Simulation summary

formula & system & theory & remark & result \\
\hline
HCl-induced splitting of Hf(OH)F$_{2}$-OHf(OH)$_{3}$ (HfO$_{2}$ model cluster) at its Hf–O bond under aqueous conditions & microsolvated by 3 additional H2O, c(preassociated etchant) = 1 mol/L, entering ligand first adds to the metal center & ωB97M-V/SMD//B3LYP-D4 & this method missed its lab check; the change with temperature is unreliable; the metal has fewer neighbors than in many solids, so may react far more easily than its film; the metal may hold too few waters; ωB97M-V's barriers on metals are below measured ones; forms with a further bridge, which can be much lower, were left out & free energy of activation ΔG$_{act}$ (80 °C, max. rise from reactants or any prior minimum) 68.1 kJ mol⁻¹; common logarithm of the transition-state theory (TST) rate per bond per second with 1 molar pre-associated etchant at 80 °C 2.8 \\
aqueous cleavage of the Si-H bond of Si-H on the dimer of a nine-atom cage cut from Si(100) and capped with H (a cluster model of silicon) by acid hydrolysis with H3O⁺ & 1 M etchant, +3 explicit H2O, direct reaction, no adduct formed & ωB97M-V/SMD//B3LYP-D4 & this method missed its lab check; the change with temperature is unreliable; probably too high, as the hydronium must stay beside the bond & free energy of activation ΔG$_{act}$ (80 °C, max. rise from reactants or any prior minimum) 186.0 kJ mol⁻¹; lg(k/s⁻¹) per bond from Eyring theory at 80 °C and c(etchant) = 1 mol/L -14.6; free energy of activation ΔG$_{act}$ (160 °C, max. rise from reactants or any prior minimum) 201.4 kJ mol⁻¹; lg(k/s⁻¹) per bond from Eyring theory at 160 °C and c(etchant) = 1 mol/L -11.3 \\
HCl-induced rupture of the Zn–O bond of Zn(OH)(H$_{2}$O)$_{2}$–OIn(OH)$_{2}$(H$_{2}$O) in aqueous medium (cluster representing an oxide of In, Ga, Zn or Sn, like IGZO or ITO) & microsolvated by 3 additional H2O, c(preassociated etchant) = 1 mol/L, entering ligand first adds to the metal center & ωB97M-V/SMD//B3LYP-D4 & this method missed its lab check; the change with temperature is unreliable; the metal has fewer neighbors than in many solids, so may react far more easily than its film; the metal may hold too few waters; ωB97M-V's barriers on metals are below measured ones; forms with a further bridge, which can be much lower, were left out & free energy of activation ΔG$_{act}$ (80 °C, max. rise from reactants or any prior minimum) 41.2 kJ mol⁻¹; common logarithm of the transition-state theory (TST) rate per bond per second with 1 molar pre-associated etchant at 80 °C 6.8 \\
wet-chemical scission of the organosilicate low-k model compound Si(CH$_{3}$)(OH)$_{2}$–OSi(OH)$_{3}$ at its Si–O bond by OH⁻ plus N(CH$_{3}$)$_{4}$⁺ in aqueous medium & 1 M pre-complexed etchant, +3 explicit H2O, associative route & ωB97M-V/SMD//B3LYP-D4 & this method missed its lab check; the change with temperature is unreliable & free energy of activation ΔG$_{act}$ (80 °C, max. rise from reactants or any prior minimum) 65.5 kJ mol⁻¹; common logarithm of the transition-state theory (TST) rate per bond per second with 1 molar pre-associated etchant at 80 °C 3.2 \\
Si-Si scission by HF(aq) (Si model cluster: Si(OH)$_{3}$-SiF$_{3}$) & associative attack at 1 molar etchant, with 3 more water molecules included explicitly & ωB97M-V/SMD//B3LYP-D4 & this method missed its lab check; the change with temperature is unreliable & free energy of activation ΔG$_{act}$ (80 °C, max. rise from reactants or any prior minimum) 44.7 kJ mol⁻¹; lg(k/s⁻¹) per bond from Eyring theory at 80 °C and c(etchant) = 1 mol/L 6.3 \\
the aqueous cleavage of the Hf-O bond of Hf(OH)3-OAl(OH)2(H2O) (a cluster model of doped or mixed HfO2) by HCl & 3 further explicit waters, etchant at 1 mol/L, its parts already together, direct path with no adduct & ωB97M-V/SMD//B3LYP-D4 & this method missed its lab check; the change with temperature is unreliable; the metal has fewer neighbors than in many solids, so may react far more easily than its film; the metal may hold too few waters; ωB97M-V's barriers on metals are below measured ones; forms with a further bridge, which can be much lower, were left out & largest free energy barrier at 80 °C measured from the reactants or any preceding on- or off-pathway minimum 53.5 kJ mol⁻¹; common logarithm of the transition-state theory (TST) rate per bond per second with 1 molar pre-associated etchant at 80 °C 5.0 \\
Si-N bond-breaking reaction in wet etching of silicon nitride by aqueous F⁻ (cluster model SiF$_{3}$-NHSiH$_{3}$) & associative attack at 1 molar etchant, with 2 more water molecules included explicitly & ωB97M-V/SMD//B3LYP-D4 & this method missed its lab check; the change with temperature is unreliable; ωB97M-V's Si-N barriers are far below those from measured etch rates & free energy of activation ΔG$_{act}$ (80 °C, max. rise from reactants or any prior minimum) 54.8 kJ mol⁻¹; lg(k/s⁻¹) per bond from Eyring theory at 80 °C and c(etchant) = 1 mol/L 4.8 \\
the aqueous cleavage of the Si-C bond of Si(OH)F2-CH2SiH3 (a cluster model of SiC or SiCO) by OH⁻ with N(CH3)4⁺ & 3 further explicit waters, etchant at 1 mol/L, its parts already together, associative path & ωB97M-V/SMD//B3LYP-D4 & this method missed its lab check; the change with temperature is unreliable & free energy of activation ΔG$_{act}$ (80 °C, max. rise from reactants or any prior minimum) 126.6 kJ mol⁻¹; common logarithm of the transition-state theory (TST) rate per bond per second with 1 molar pre-associated etchant at 80 °C -5.9 \\
cleavage of the Si–Ge bond by aqueous OH⁻ in the SiH$_{2}$(GeH$_{3}$)-GeH$_{3}$ cluster model of SiGe & microsolvated with 1 extra H2O, 1 mol·L⁻¹ etchant, associative (via adduct) & ωB97M-V/SMD//B3LYP-D4 & this method missed its lab check; the change with temperature is unreliable; with so few waters the barrier may be far off; ωB97M-V's barriers for Ge and SiGe are far above those from measured etch rates & free energy of activation ΔG$_{act}$ (80 °C, max. rise from reactants or any prior minimum) 46.8 kJ mol⁻¹; lg(k/s⁻¹) per bond from Eyring theory at 80 °C and c(etchant) = 1 mol/L 5.9 \\
OH⁻-mediated scission of the Si–O bond of the SiGe cluster model Si(GeH$_{3}$)$_{3}$-OH in water & associative attack at 1 molar etchant, with 3 more water molecules included explicitly & ωB97M-V/SMD//B3LYP-D4 & this method missed its lab check; the change with temperature is unreliable & free energy of activation ΔG$_{act}$ (80 °C, max. rise from reactants or any prior minimum) 55.8 kJ mol⁻¹; lg(k/s⁻¹) per bond from Eyring theory at 80 °C and c(etchant) = 1 mol/L 4.6 \\
SiH$_{2}$(GeH$_{3}$)-H + H$_{2}$O$_{2}$ + HF in water, oxidation at the Si-H bond (cluster model of SiGe) & 3 more explicit waters, c(etchant) = 1 mol/L, etchant preassembled, oxidation in multiple steps & ωB97M-V/SMD//B3LYP-D4 & this method missed its lab check; the change with temperature is unreliable & free energy of activation ΔG$_{act}$ (80 °C, max. rise from reactants or any prior minimum) 150.0 kJ mol⁻¹; common logarithm of the transition-state theory (TST) rate per bond per second with 1 molar pre-associated etchant at 80 °C -9.3 \\
breaking of the Si-O bond in a cluster model of SiO$_{2}$, Si(OSiH$_{3}$)(OH)$_{2}$-OSiH$_{3}$, on reaction with F⁻ in the aqueous phase & microsolvated with 1 extra H2O, 1 mol·L⁻¹ etchant, associative (via adduct) & ωB97M-V/SMD//B3LYP-D4 & this method missed its lab check; the change with temperature is unreliable; with so few waters the barrier may be far off & free energy of activation ΔG$_{act}$ (80 °C, max. rise from reactants or any prior minimum) 47.2 kJ mol⁻¹; lg(k/s⁻¹) per bond from Eyring theory at 80 °C and c(etchant) = 1 mol/L 5.9 \\
the aqueous oxidation of the Ge-H bond of Ge(SiH3)3-H (a cluster model of SiGe) by H2O2 with HCl & 3 further explicit waters, etchant at 1 mol/L, its parts already together, one-step oxidation & ωB97M-V/SMD//B3LYP-D4 & this method missed its lab check; the change with temperature is unreliable; ωB97M-V's barriers for Ge and SiGe are far above those from measured etch rates & free energy of activation ΔG$_{act}$ (80 °C, max. rise from reactants or any prior minimum) 134.4 kJ mol⁻¹; common logarithm of the transition-state theory (TST) rate per bond per second with 1 molar pre-associated etchant at 80 °C -7.0 \\
H$_{3}$PO$_{4}$-induced splitting of GaCl$_{2}$(H$_{2}$O)-OGa(OH)$_{2}$(H$_{2}$O) (Ga$_{2}$O$_{3}$ model cluster) at its Ga–O bond under aqueous conditions & 3 additional explicit waters, etchant concentration 1 mol/L, via initial coordination of the entering group to the metal & ωB97M-V/SMD//B3LYP-D4 & this method missed its lab check; the change with temperature is unreliable; a structure keeps a stray imaginary mode; the metal has fewer neighbors than in many solids, so may react far more easily than its film; the metal may hold too few waters; ωB97M-V's barriers on metals are below measured ones; forms with a further bridge, which can be much lower, were left out & free energy of activation ΔG$_{act}$ (80 °C, max. rise from reactants or any prior minimum) 35.5 kJ mol⁻¹; lg(k/s⁻¹) per bond from Eyring theory at 80 °C and c(etchant) = 1 mol/L 7.6; free energy of activation ΔG$_{act}$ (160 °C, max. rise from reactants or any prior minimum) 37.3 kJ mol⁻¹; lg(k/s⁻¹) per bond from Eyring theory at 160 °C and c(etchant) = 1 mol/L 8.5 \\
bond-breaking attack by aqueous F⁻, with NH$_{4}$⁺ present, on the Si–O bond of the low-k SiOCH model cluster Si(CH$_{3}$)$_{2}$(OH)–OSi(OH)$_{3}$ & 1 M pre-complexed etchant, +3 explicit H2O, associative route & ωB97M-V/SMD//B3LYP-D4 & this method missed its lab check; the change with temperature is unreliable & free energy of activation ΔG$_{act}$ (80 °C, max. rise from reactants or any prior minimum) 81.6 kJ mol⁻¹; common logarithm of the transition-state theory (TST) rate per bond per second with 1 molar pre-associated etchant at 80 °C 0.8 \\
H$_{3}$O⁺-mediated Si–O bond hydrolysis in SiF$_{3}$–OSi(OH)$_{3}$ (SiO$_{2}$ cluster model) in aqueous solution & associative attack at 1 molar etchant, with 6 more water molecules included explicitly & ωB97M-V/SMD//B3LYP-D4 & this method missed its lab check; the change with temperature is unreliable; probably too high, as the hydronium must stay beside the bond & free energy of activation ΔG$_{act}$ (80 °C, max. rise from reactants or any prior minimum) 57.7 kJ mol⁻¹; lg(k/s⁻¹) per bond from Eyring theory at 80 °C and c(etchant) = 1 mol/L 4.3; free energy of activation ΔG$_{act}$ (160 °C, max. rise from reactants or any prior minimum) 75.9 kJ mol⁻¹; lg(k/s⁻¹) per bond from Eyring theory at 160 °C and c(etchant) = 1 mol/L 3.8 \\
H$_{3}$PO$_{4}$-induced splitting of Si(OH)$_{2}$F-OSi(OH)$_{3}$ (SiO$_{2}$ model cluster) at its Si–O bond under aqueous conditions & microsolvated with 1 extra H2O, 1 mol·L⁻¹ etchant, associative (via adduct) & ωB97M-V/SMD//B3LYP-D4 & this method missed its lab check; the change with temperature is unreliable & free energy of activation ΔG$_{act}$ (80 °C, max. rise from reactants or any prior minimum) 63.2 kJ mol⁻¹; lg(k/s⁻¹) per bond from Eyring theory at 80 °C and c(etchant) = 1 mol/L 3.5; free energy of activation ΔG$_{act}$ (160 °C, max. rise from reactants or any prior minimum) 80.9 kJ mol⁻¹; lg(k/s⁻¹) per bond from Eyring theory at 160 °C and c(etchant) = 1 mol/L 3.2 \\
cleavage of the Si–C bond in Si(OH)$_{2}$F-CH$_{3}$, a molecular model of low-k organosilicate glass, by aqueous H$_{3}$PO$_{4}$ & associative attack at 1 molar etchant, with 3 more water molecules included explicitly & ωB97M-V/SMD//B3LYP-D4 & this method missed its lab check; the change with temperature is unreliable & free energy of activation ΔG$_{act}$ (80 °C, max. rise from reactants or any prior minimum) 182.7 kJ mol⁻¹; lg(k/s⁻¹) per bond from Eyring theory at 80 °C and c(etchant) = 1 mol/L -14.2; free energy of activation ΔG$_{act}$ (160 °C, max. rise from reactants or any prior minimum) 200.9 kJ mol⁻¹; lg(k/s⁻¹) per bond from Eyring theory at 160 °C and c(etchant) = 1 mol/L -11.3 \\
the aqueous cleavage of the W-O bond of WO2(OH)-OWO2OH (a cluster model of WO3) by oxalic acid & 3 further explicit waters, etchant at 1 mol/L, a path on which the metal first binds the new group & ωB97M-V/SMD//B3LYP-D4 & this method missed its lab check; the change with temperature is unreliable; the metal has fewer neighbors than in many solids, so may react far more easily than its film; the metal may hold too few waters; ωB97M-V's barriers on metals are below measured ones; forms with a further bridge, which can be much lower, were left out & free energy of activation ΔG$_{act}$ (80 °C, max. rise from reactants or any prior minimum) 37.2 kJ mol⁻¹; lg(k/s⁻¹) per bond from Eyring theory at 80 °C and c(etchant) = 1 mol/L 7.4 \\
breaking of the Si–O bond of Si(OH)$_{2}$–O by HF accompanied by H$_{3}$PO$_{4}$ in aqueous solution, in the Si(OH)$_{2}$O(SiH$_{2}$O)$_{2}$ ring representing strained SiO$_{2}$ & 1 M pre-complexed etchant, +3 explicit H2O, associative route & ωB97M-V/SMD//B3LYP-D4 & this method missed its lab check; the change with temperature is unreliable & free energy of activation ΔG$_{act}$ (80 °C, max. rise from reactants or any prior minimum) 64.2 kJ mol⁻¹; common logarithm of the transition-state theory (TST) rate per bond per second with 1 molar pre-associated etchant at 80 °C 3.4; free energy of activation ΔG$_{act}$ (160 °C, max. rise from reactants or any prior minimum) 81.3 kJ mol⁻¹; common logarithm of the transition-state theory (TST) rate per bond per second with 1 molar pre-associated etchant at 160 °C 3.2 \\
wet-etch reaction in which aqueous HF$_{2}$⁻ breaks the Ge-Ge bond of germanium modeled as a Ge(OH)$_{2}$F-GeH$_{3}$ cluster & associative attack at 1 molar etchant, with 3 more water molecules included explicitly & ωB97M-V/SMD//B3LYP-D4 & this method missed its lab check; the change with temperature is unreliable; B3LYP-D4 and ωB97M-V disagree, so the saddle may be misplaced; ωB97M-V's barriers for Ge and SiGe are far above those from measured etch rates & free energy of activation ΔG$_{act}$ (80 °C, max. rise from reactants or any prior minimum) 143.1 kJ mol⁻¹; lg(k/s⁻¹) per bond from Eyring theory at 80 °C and c(etchant) = 1 mol/L -8.3 \\
Si-H bond oxidation by HO$_{2}$⁻ in water (Si cluster model SiH(SiH$_{3}$)F-H) & stepwise oxidative pathway, 1 M etchant, 3 added explicit waters & ωB97M-V/SMD//B3LYP-D4 & this method missed its lab check; the change with temperature is unreliable; probably too high, as this functional overestimates saddles with a long O-O bond & free energy of activation ΔG$_{act}$ (80 °C, max. rise from reactants or any prior minimum) 72.7 kJ mol⁻¹; lg(k/s⁻¹) per bond from Eyring theory at 80 °C and c(etchant) = 1 mol/L 2.1 \\
Sn–N bond scission by HF(aq) in the Sn(OH)$_{3}$-NHSn(OH)$_{3}$ cluster model of an oxidized Sn nitride surface & 3 additional explicit waters, etchant concentration 1 mol/L, via initial coordination of the entering group to the metal & ωB97M-V/SMD//B3LYP-D4 & this method missed its lab check; the change with temperature is unreliable; the metal has fewer neighbors than in many solids, so may react far more easily than its film; the metal may hold too few waters; ωB97M-V's barriers on metals are below measured ones; forms with a further bridge, which can be much lower, were left out & free energy of activation ΔG$_{act}$ (80 °C, max. rise from reactants or any prior minimum) 70.1 kJ mol⁻¹; lg(k/s⁻¹) per bond from Eyring theory at 80 °C and c(etchant) = 1 mol/L 2.5 \\
Si–C bond scission by water in the low-k SiOCH cluster model Si(OH)$_{3}$–CH$_{3}$ under aqueous conditions & no further explicit waters, etchant at 1 mol/L, direct path with no adduct & ωB97M-V/SMD//B3LYP-D4 & this method missed its lab check; the change with temperature is unreliable & free energy of activation ΔG$_{act}$ (80 °C, max. rise from reactants or any prior minimum) 216.7 kJ mol⁻¹; log10(k$_{Eyring}$/s⁻¹) per bond at 80 °C in pure water -19.2; free energy of activation ΔG$_{act}$ (160 °C, max. rise from reactants or any prior minimum) 225.7 kJ mol⁻¹; log10(k$_{Eyring}$/s⁻¹) per bond at 160 °C in pure water -14.3 \\